Computed values

Calculations on the MoCl3F + HF → MoCl2F2 + HCl protolysis transition state in the gas phase (along the triplet reaction path) with ωB97X-D3(BJ) yield a H-Cl distance (forming bond) of 1.82 Å and a H-Cl Mayer bond order (forming bond) of 0.26.

Calculations on the TS of the silylation Ti(CH3)Cl3(g) + SiHCl3(g) → Ti(SiCl3)(CH3)Cl2(g) + HCl(g) (S = 0 pathway) with ωB97X-D3(BJ) yield a H-Cl distance (forming bond) of 1.44 Å and a H-Cl Mayer bond order (forming bond) of 0.54.